DFT results

r2SCAN+U gives Cr₂Br₃Cl₃ (R32) a net spin moment of 0.75 μ_B/atom.

r2SCAN predicts that Ni2GaAl3O8 (P4122) has a net spin moment of 0.00 μ_B/atom.

r2SCAN predicts that MnFe₃Co₃Rh (P4/mbm) has a net spin moment of 2.36 μ_B/atom.

r2SCAN predicts that ReB₂ (rhenium diboride) (R3̄m) has a net spin moment of 0.00 μ_B/atom.